First-principles data

Task: estimate the r2SCAN meta-GGA result for lead(II) formate (Pb(HCO2)2) (Fmm2, #42).
Answer: density ρ 3.65 g/cc and atomisation energy per atom 4.76 eV per atom

Q: What does r2SCAN+rVV10 give for Ag3I2Cl (Imm2, #44)?
A: The density ρ is 5.43 g/cc, the energy above the convex hull of competing phases is 48 meV atom⁻¹ and the atomisation energy per atom is 2.64 eV per atom.

Q: What does r2SCAN meta-GGA give for L10 PdCo?
A: The density ρ is 10.46 g/cc, the energy above the convex hull of competing phases is 78 meV atom⁻¹, the atomisation energy per atom is 4.35 eV per atom and the N(E_F) is 0.71 per eV per atom.

Task: estimate the r2SCAN meta-GGA result for Os3Fe (P6_3/mmc, #194).
Answer: density ρ 19.53 g/cc, atomisation energy per atom 7.13 eV per atom and N(E_F) 0.655 per eV per atom

Q: What does r2SCAN meta-GGA give for strontium nitride bromide (Sr2NBr) (R-3m, #166)?
A: The density ρ is 4.56 g/cc, the energy above the convex hull of competing phases is -110 meV atom⁻¹ and the atomisation energy per atom is 3.95 eV per atom.

Q: What does r2SCAN meta-GGA give for ScCuCs2Br6 (Fm-3m, #225)?
A: The density ρ is 4.57 g/cc, the energy above the convex hull of competing phases is 44 meV atom⁻¹ and the atomisation energy per atom is 3.42 eV per atom.

Task: estimate the r2SCAN+rVV10 result for VHgO3 (P-1, #2).
Answer: density ρ 7.09 g/cc, energy above the convex hull of competing phases -22 meV atom⁻¹ and atomisation energy per atom 4.76 eV per atom

Task: estimate the r2SCAN meta-GGA result for Ni5O7H4 (C2, #5).
Answer: density ρ 5.18 g/cc, energy above the convex hull of competing phases 59 meV atom⁻¹ and atomisation energy per atom 4.35 eV per atom